First-principles data

r2SCAN+D3(BJ) gives substitutional phosphorus on the arsenic site (site 1 of 3) in In8N3As5 (space group No. 25) (1 of 10 replaced) a substitution energy E_sub of 0.05 eV.